Simulation summary

Crystal; Space group; Functional; Result
Al(OH)2Cl·2H2O; C2/c; r2SCAN+rVV10; "NN O–H separation 0.96 angstrom; NN Al–O separation 1.84 angstrom; NN H–Cl separation 2.18 angstrom"
BaCa6V4O17; R-3m; DFT (r2SCAN); "NN V–O separation 1.69 angstrom; NN Ca–O separation 2.33 angstrom; NN Ba–O separation 2.82 angstrom"